Simulation summary

crystal & space group & case & theory & remark & result \\
\hline
triclinic C26H26S2 & P-1, No. 2 & at 3 GPa & r2SCAN+D3(BJ) & - & lowest optical phonon frequency at Γ (imaginary shown as negative) 77.05 cm-1 \\
UBC & Cmcm & +2.4% biaxial strain in the (001) plane & DFT-PBEsol & - & lowest optical phonon frequency at Γ (imaginary shown as negative) 123.5 cm-1 \\
monoclinic C26H28N4O2 & P21/c, No. 14 & - & r2SCAN+D3(BJ) & - & lowest optical phonon frequency at Γ (imaginary shown as negative) 32.99 cm-1 \\
TaNb4W5 & P4/mmm & - & PET-MAD-S 1.6 (machine-learned potential) & - & lowest optical phonon frequency at Γ (imaginary shown as negative) 41.09 cm-1 \\
monoclinic HgSnAs & C2, No. 5 & - & PET-OMat-S (machine-learned potential) & - & lowest optical phonon frequency at Γ (imaginary shown as negative) 16.51 cm-1 \\
rhombohedral CsCuF6 & R-3, No. 148 & - & DFT-PBEsol & - & lowest optical phonon frequency at Γ (imaginary shown as negative) 58.91 cm-1 \\
tetragonal ZrPt2Cu & I4/mmm, No. 139 & - & SevenNet-0 (machine-learned potential) & - & lowest optical phonon frequency at Γ (imaginary shown as negative) 85.55 cm-1 \\
orthorhombic Ni5PtCu10 & Cmmm, No. 65 & - & EAM (force field) & - & lowest optical phonon frequency at Γ (imaginary shown as negative) 91.45 cm-1 \\
tetragonal TiCrMn2Rh12 & I4/mmm, No. 139 & - & PET-OMat-S (machine-learned potential) & - & lowest optical phonon frequency at Γ (imaginary shown as negative) 89.53 cm-1 \\
monoclinic CuMgAlSe3 & Cm, No. 8 & - & SG4 & - & lowest optical phonon frequency at Γ (imaginary shown as negative) 48.99 cm-1 \\
orthorhombic CeRuCo & Imma, No. 74 & - & PET-OMat-S (machine-learned potential) & - & lowest optical phonon frequency at Γ (imaginary shown as negative) 27.32 cm-1 \\
Mo3Pd5 & Pmm2 & - & PET-OMat-S (machine-learned potential) & - & lowest optical phonon frequency at Γ (imaginary shown as negative) 58.99 cm-1 \\
orthorhombic Au2GaSb2 & Cmc21, No. 36 & - & SevenNet-l3i5 (machine-learned potential) & - & lowest optical phonon frequency at Γ (imaginary shown as negative) 18.85 cm-1 \\
tetragonal InAlB2N4 & I-42m, No. 121 & - & MACE-MPA-0 (machine-learned potential) & - & lowest optical phonon frequency at Γ (imaginary shown as negative) 215.2 cm-1 \\
rhombohedral InAlO3 & R3c, No. 161 & (0001) biaxial strain, ε = -1% & DFT-PBEsol & - & lowest optical phonon frequency at Γ (imaginary shown as negative) 147.3 cm-1; ε∞ (isotropic average) 4.213; static refractive index n(0) averaged over directions 2.053; birefringence (ne − no) -0.060 \\
triclinic C14H16Ag2N6O8 & P-1, No. 2 & at 4 GPa & rVV10 & - & lowest optical phonon frequency at Γ (imaginary shown as negative) 49.08 cm-1 \\
hexagonal Co4RhNi & P-6m2, No. 187 & - & DFT-PBEsol & - & lowest optical phonon frequency at Γ (imaginary shown as negative) 81.56 cm-1 \\
cubic CH4 & I-43m, No. 217 & at 1.5 GPa & PET-MAD-S 1.6+D3(BJ) (machine-learned potential) & - & lowest optical phonon frequency at Γ (imaginary shown as negative) 219.0 cm-1 \\
monoclinic Nb3Hf2Ta3C8 & P2/m, No. 10 & - & MACE-MPA-0 (machine-learned potential) & - & lowest optical phonon frequency at Γ (imaginary shown as negative) 89.50 cm-1 \\
tetragonal Hf4Pd5In & P4/mmm, No. 123 & - & DFT-PBEsol & - & lowest optical phonon frequency at Γ (imaginary shown as negative) 33.11 cm-1 \\
monoclinic Sc4STe5 & C2/m, No. 12 & - & MACE-MPA-0 (machine-learned potential) & - & lowest optical phonon frequency at Γ (imaginary shown as negative) 52.38 cm-1 \\
triclinic C23H11F5O2S2 & P-1, No. 2 & at 0.5 GPa & HSE06+D3(BJ) & doubtful: the cell isn't fully relaxed & lowest optical phonon frequency at Γ (imaginary shown as negative) 33.02 cm-1 \\
monoclinic Ca6SSe3Te2 & C2/m, No. 12 & - & SevenNet-l3i5 (machine-learned potential) & - & lowest optical phonon frequency at Γ (imaginary shown as negative) 51.97 cm-1 \\
monoclinic Ag7Pb3 & C2/m, No. 12 & - & DFT-PBEsol & - & lowest optical phonon frequency at Γ (imaginary shown as negative) 34.88 cm-1 \\